| Crystal | Space group | Case | Method | Result |
|---|---|---|---|---|
| ScNi<sub>2</sub>AsO<sub>6</sub> | R3 | V<sub>Ni</sub>[0] (site 1 of 2), 40-atom supercell | PBEsol+DMFT | max. long-lived d moment (PM state) 1.794 Bohr magnetons; largest equal-time local magnetic moment of any d shell 1.877 Bohr magnetons |
| ε-Fe<sub>5</sub>Al<sub>8</sub> | - | Be<sub>Fe</sub> (12-fold site), 1 out of 10 | PBEsol+DMFT | max. long-lived d moment (PM state) 1.282 Bohr magnetons; largest equal-time local magnetic moment of any d shell 2.050 Bohr magnetons |
| Ba<sub>2</sub>CuN<sub>2</sub> | I4/mmm | (100) surface plane, slab thickness = 6.0 Å | PBEsol+DMFT | max. long-lived d moment (PM state) 0.019 Bohr magnetons; largest equal-time local magnetic moment of any d shell 0.447 Bohr magnetons; quasiparticle mass enhancement 1.002 |
| ScMn<sub>3</sub>Ni<sub>8</sub> | P3m1 | Mo<sub>Mn</sub> (next to 3 Mn, 12 Ni and 1 Sc), 1 out of 9 | PBEsol+DMFT | max. long-lived d moment (PM state) 3.753 Bohr magnetons; largest equal-time local magnetic moment of any d shell 3.871 Bohr magnetons |
| MgNi<sub>5</sub> | - | (010) film, about 11 Å thick, with gold in place of the outermost nickel | PBEsol+DMFT | max. long-lived d moment (PM state) 0.270 Bohr magnetons; largest equal-time local magnetic moment of any d shell 1.003 Bohr magnetons; quasiparticle mass enhancement 1.955 |
| TaCo | P6<sub>3</sub>/mmc | - | PBEsol+DMFT | max. long-lived d moment (PM state) 0.173 Bohr magnetons; largest equal-time local magnetic moment of any d shell 1.469 Bohr magnetons; quasiparticle mass enhancement 1.198 |
| RhAu<sub>2</sub>Zn<sub>5</sub> | Fmmm | - | PBEsol+DMFT | max. long-lived d moment (PM state) 0.042 Bohr magnetons; largest equal-time local magnetic moment of any d shell 0.993 Bohr magnetons; quasiparticle mass enhancement 1.025 |
| Co2Ni3As2 | - | (010) film, about 11 Å thick (on the ordered crystal's own axes), with Fe for the outermost Co | PBEsol+DMFT | max. long-lived d moment (PM state) 2.312 Bohr magnetons; largest equal-time local magnetic moment of any d shell 2.586 Bohr magnetons |
| SrRh<sub>6</sub>Sn<sub>3</sub>As | P-6m2 | V<sub>Rh</sub>[0] (11-fold site), 33-atom supercell | PBEsol+DMFT | max. long-lived d moment (PM state) 0.051 Bohr magnetons; largest equal-time local magnetic moment of any d shell 1.172 Bohr magnetons |
| BaCrNiAs2 | I-4m2 | neutral Cr-on-As antisite, 25-atom cell | PBEsol+DMFT | max. long-lived d moment (PM state) 4.605 Bohr magnetons; largest equal-time local magnetic moment of any d shell 4.652 Bohr magnetons |
| VS2N3Cl2 | P-1 | - | PBEsol+DMFT | max. long-lived d moment (PM state) 0.026 Bohr magnetons; largest equal-time local magnetic moment of any d shell 1.585 Bohr magnetons |
| MnCo<sub>5</sub>Ga<sub>4</sub> | P4/mmm | - | PBEsol+DMFT | max. long-lived d moment (PM state) 3.280 Bohr magnetons; largest equal-time local magnetic moment of any d shell 3.495 Bohr magnetons |